First-principles data

Crystal & Space group & Case & Functional & Remark & Result \\
\hline
ZrPtSi$_{2}$ & Pmc2$_{1}$, orthorhombic & - & WC & - & N(E) within ~0.2 eV of E$_{F}$ 0.496 states/eV per atom \\
WSSe & - & 2D form, in-plane ε$_{xx}$ = ε$_{yy}$ = +2.4% & DFT-PBEsol & doubtful & electron affinity 4.4 eV \\
Hg$_{2}$Zn$_{2}$S$_{3}$Te & P3m1, trigonal & - & Stillinger-Weber (force field) & - & cell volume per atom 24 A^3/atom \\
RuFeIn2 & P4/mmm & at 6 GPa & DFT (r2SCAN) & - & N(E) within ~0.2 eV of E$_{F}$ 0.816 states/eV per atom; mean carrier speed at the Fermi energy 3.102 10⁵ m/s; spin polarisation near the Fermi level -53.69 %; largest on-site spin moment 2.618 μB \\